When an O atom (bonded to 1 In and 2 Ga; 2.85 Å from the defect) at interstitial H (charge +1; as a hydroxyl; nearest metals Ga at 2.4 Å, Ga at 2.5 Å, Ga at 2.9 Å, Ga at 2.9 Å and In at 3.4 Å) in amorphous mixed oxide of indium, gallium and zinc in the atomic proportions 2:3:1 is calculated with r²SCAN (remark: such values missed their lab check; a learned potential made the glass), the ¹⁷O quadrupole coupling C_Q (eQV_zz/h) is 6.10 MHz and the EFG asymmetry parameter η is 0.69. We ran HSE06 on r²SCAN geometries on an O atom (bonded to 3 Ga; 3.21 Å from the defect) (the lower in coupling of 2 such) at an O vacancy (charge 0; the missing O was bonded to 3 Ga; nearest metals Ga at 1.6 Å, Ga at 1.6 Å, Ga at 2.9 Å, Zn at 3.7 Å and Ga at 3.7 Å) in Ga-Zn-O in the amorphous phase (Ga:Zn at. ratio 5:1) (remark: such values missed their lab check; a learned potential made the glass) and found that its ¹⁷O quadrupole coupling C_Q (eQV_zz/h) is 4.76 MHz. We ran LAK on r²SCAN geometries on an O atom (bonded to 4 Zn; 3.06 Å from the defect) at an O vacancy holding two H (charge +2; as one H on metal and a hydroxyl; the missing O was bonded to 4 Zn; nearest metals Zn at 1.9 Å, Zn at 1.9 Å, Zn at 2.3 Å, Zn at 2.9 Å and Zn at 3.1 Å) in Ga-Zn-O in the amorphous phase (Ga:Zn at. ratio 1:5) (remark: such values missed their lab check; a learned potential made the glass) and found that its ¹⁷O quadrupole coupling C_Q (eQV_zz/h) is -2.47 MHz. We ran LAK on r²SCAN geometries on an O atom (bonded to 2 In and 2 Ga; 2.36 Å from the defect) at interstitial H (charge +1; as a hydroxyl; nearest metals Ga at 2.4 Å, In at 2.6 Å, Ga at 2.7 Å, Ga at 2.7 Å and In at 3.2 Å) in amorphous mixed oxide of indium, gallium and zinc in the atomic proportions 3:2:1 (remark: such values missed their lab check; a learned potential made the glass) and found that its ¹⁷O quadrupole coupling C_Q (eQV_zz/h) is -1.93 MHz.